First-principles data

TiSiC2 (P63mc) by DFT (PBE) -> computed widest gap near the Fermi level 1.194 eV, computed gap between filled and empty levels 1.194 eV
SnGeTiSiO8 (Imm2), N substitutional on O (next to 1 Ge, 1 Si and 1 Ti), on 1 of 24 sublattice sites by hybrid DFT (HSE06) -> computed widest gap near the Fermi level 2.995 eV, computed gap between filled and empty levels 2.995 eV, net spin moment of the cell 1 μB, largest spin moment on one atom 0.643 μB